Calculated properties

Formula & System & Functional & Remark & Common logarithm of the forward reaction rate coefficient (per second, from the adsorbed state) at 250 °C \\
\hline
amorphous SiO$_2$ surface with an OH density of 4.1 nm⁻² & reaction O-[C8H11O2Si]* + Ru(EtCp)2 → O-Ru(EtCp)* + [C8H11O2Si]EtCp (Ru(EtCp)2 = bis(ethylcyclopentadienyl)ruthenium) at a full inhibitor layer of trimethoxy(phenyl)silane (bound by SiPh(OMe)3 + H* → SiC8H11O2* + CH4O; 2.1 per nm²), supercell area 1.45 nm², p$_{gas}$ = 10 Pa & transition-state theory on rev-vdW-DF2//r²SCAN+rVV10 & not checked against measurements; a higher saddle may lie on the way; from a constrained structure, not a true saddle; one patch of a glass that a learned potential made; the slab has a lower form; with estimated vibrations & -26.5 \\